r2SCAN+rVV10 gives a C atom (bonded to 2 H, N and C; one of 4 alike) of intact adsorbed SiH2(NEt2)2 on clean (-111)-oriented monoclinic ZrO2 surface (adsorbed at a surface density of 0.75 × 10¹⁴ per cm²) a d_min(C–H) of 1.09 Å, a longest C–H bond length of 1.10 Å, a d_C-N of 1.46 Å, an interatomic distance between bonded C atoms of 1.53 Å and a height h above the top non-H atom of the adsorbate-free slab of 2.8 Å. r2SCAN+rVV10 gives a C atom (in C6H16NSi; bonded to 3 H and C; C-C 1.54 Å; one of 3 alike) of reacted SiH3(NiPr2) (split into C6H16NSi (on Al and N) and H (on Al)) on pristine AlN (10-10) facet (adsorbed at a surface density of 1.08 × 10¹⁴ per cm²) (remark: other products may be lower) a d_min(C–H) of 1.09 Å, a longest C–H bond length of 1.11 Å and a height h above the top non-H atom of the adsorbate-free slab of 2.2 Å. r2SCAN+rVV10 predicts that a C atom (in C7H9MgO3; bonded to 2 H and 2 C) of the adsorbed product of the step O-Mg(EtCp)* + O3 → O-Mg(EtCpO3)* (earlier: Mg(EtCp)2 binds at O-H and loses EtCp as EtCpH) on α-cristobalite SiO2(101) with 4.9 single silanols per nm² (coverage 0.61 per nm²) (remark: the product may have lower forms) has a d_min(C–H) of 1.09 Å, a longest C–H bond length of 1.10 Å, an interatomic distance between bonded C atoms of 1.52 Å and a height h above the top non-H atom of the adsorbate-free slab of 1.8 Å.